Within r²SCAN+U, Cs5Co2O6(O2) [Immm, no. 71] is found to have a net magnetic moment of 0.00 μB per atom.

Pt5C2O2Cl10 [P-1, no. 2] was studied in r²SCAN+D4, where its net magnetic moment equals 0.00 μB per atom.